According to r2SCAN, Ca4 In1 Ru1 in C2/c has a heat of formation of -0.18 eV atom⁻¹.
At the r2SCAN level, ScZr2Al in P4/mmm shows a heat of formation of -0.27 eV atom⁻¹.
According to r2SCAN+U+rVV10, Fe₄(C₂O₄)(PO₄)₂·2H₂O in P2₁/c has a heat of formation of -1.70 eV atom⁻¹.
At the r2SCAN level, Ag1 In4 Sr5 in P4/mmm shows a heat of formation of -0.47 eV atom⁻¹.
At the r2SCAN+rVV10 level, Sc(NO₃)₃·5H₂O in P1̄ shows a heat of formation of -1.07 eV atom⁻¹.
At the r2SCAN level, Al1 Ti2 V1 in Fm3̄m shows a heat of formation of -0.27 eV atom⁻¹.
At the r2SCAN level, Fe14 Ga1 Mn1 in Cmmm shows a heat of formation of 0.00 eV atom⁻¹.
At the r2SCAN+rVV10 level, C₈H₅NO₂ in P1̄ shows a heat of formation of -0.12 eV atom⁻¹.
At the r2SCAN level, As1 F5 Pb1 in P1 shows a heat of formation of -2.35 eV atom⁻¹.
At the r2SCAN level, Gd1 In3 in Pm3̄m shows a heat of formation of -0.53 eV atom⁻¹.
According to r2SCAN+rVV10, Ce1 Hf1 Na2 Te4 in P2/m has a heat of formation of -1.23 eV atom⁻¹.
According to r2SCAN, Ca1 Ga1 In1 Pd2 in P4/nmm has a heat of formation of -0.73 eV atom⁻¹.